Simulation summary

Ca₂Ag₇Al₃ [P2/m, no. 10] / DFT (r2SCAN) / shortest Ag–Al bond length 2.67 Å / shortest Ca–Ag bond length 3.13 Å
V₃Fe₂Al₂ [R3̄m, no. 166] / DFT (r2SCAN) / shortest V–Fe bond length 2.37 Å / shortest Fe–Al bond length 2.48 Å